Simulation summary

La2CoNiS6 [R-3] by DFT (r2SCAN) (remark: without LO-TO splitting) => highest-frequency Γ mode without LO–TO splitting 344 cm-1
ordered Ba3In0.5Ga0.5O5 [I-42m], (001)-plane biaxial strain: +3%, cell clamped out of plane by CHGNet 0.3.0 (machine-learned potential) (remark: without LO-TO splitting) => highest-frequency Γ mode without LO–TO splitting 528 cm-1
Ca2SeH2 [P-3m1] by optB88-vdW (remark: without LO-TO splitting) => highest-frequency Γ mode without LO–TO splitting 982 cm-1
Cd2BiSbO6 [R-3] by PBEsol+U+D3(BJ) (remark: without LO-TO splitting) => highest-frequency Γ mode without LO–TO splitting 664 cm-1